Calculated properties

DFT-PBEsol predicts that a (0 1 0)-oriented monoclinic ZnCdBe2Te3Se surface in Cm, monoclinic (4.1 Å thin film) has a surface formation energy of 0.30 J/m2.

GFN1-xTB (tight binding) gives orthorhombic Mo3NbSe8 in Pmm2, orthorhombic (remark: doubtful: it relaxed to a cell whose proportions differ from the given one's by over 8%) a V/N of 19.2 Å³/atom.